Compound & Symmetry & System & Theory & Acoustic phonon contribution to electron resistivity (to the nearest 5%) [%] & m*$_{DOS}$ (electrons, HSE06 bands) [m0] \\
\hline
magnesium tin nitride (MgSnN$_{2}$) & R$\bar{3}$m & carriers: electrons & PBEsol, with HSE06's band energies & 5 & 0.20 \\